Simulation summary

* ZrNbSi3Se (Cmcm): r2SCAN volume 17.1 Å³/atom
* LiPd2Sn (Fm-3m), (331) slab: r2SCAN surface energy 1.01 J/m2
* Zn2BeS3 (Cc): r2SCAN+rVV10 density 3.72 g/cm³, energy above competing phases 20 meV/atom, cohesive energy 3.79 eV/atom
* Zn2Be8Se7S3 (P1): r2SCAN+rVV10, without spin-orbit coupling, at 300 K density-of-states mass of the electrons 0.42 mₑ, density-of-states mass of the holes 1.15 mₑ